Simulation summary

a free-standing (110) film of 6 cation layers cut from rutile (P42/mnm) TiO2, 2×1 cell, bare, doped with 1 Y for Ti and 1 interstitial H per 38 Å² cell, dopants in the outermost cation layer
functional: r2SCAN+rVV10
remark: not checked against measurements
ECN_av(Y): 5.0
average bond length d_avg at the Y site: 2.144 Å
average atoms-in-molecules (AIM) charge on yttrium: 2.22 e
distance between the closest pair of Y and H atoms: 4.26 Å
average change in bond vectors far from the dopants: 0.01 Å

a free-standing (111) film of 6 cation layers cut from monoclinic (P21/c) Hf0.5Zr0.5O2, Hf and Zr in alternate planes, bare, doped with 2 Y for Hf and 1 O vacancy per 49 Å² cell, dopants in the outermost cation layer
functional: r2SCAN+rVV10
remark: not checked against measurements
ECN_av(Y): 5.45
average bond length d_avg at the Y site: 2.283 Å
average atoms-in-molecules (AIM) charge on yttrium: 2.25 e
nearest-neighbor Y–Y distance: 3.63 Å
d_min(Y–V_O): 1.94 Å
average change in bond vectors far from the dopants: 0.01 Å